monoclinic Ca3PbS4 (space group P2_1/m, no. 11), P-for-S substitution (P_S)
functional: r2SCAN, against HSE06's band edges
dopant acceptor level above the valence-band top: 0.63 eV